a Ga vacancy near the interface of SiO2 on the polar faces of Al0.25Ga0.75N (5.8 Å into the Al0.25Ga0.75N from interface 1, the metal face, (0001), of Al0.25Ga0.75N against SiO2, at a site bonded to 4 N) was studied in HSE06 (remark: one site in one model; a metastable level; a broken-symmetry spin state; this method missed its lab check), where its (+1/0) charge transition level above the VBM of Al0.25Ga0.75N equals 0.64 eV, its (+1/0) charge transition level below the CBM of Al0.25Ga0.75N equals 3.07 eV, its Fermi level above the amorphous SiO2 VBM at which charge states +1 and 0 have equal formation energy equals 1.54 eV and its thermodynamic transition level (+1/0), energy below the conduction band minimum of amorphous SiO2 equals 5.93 eV.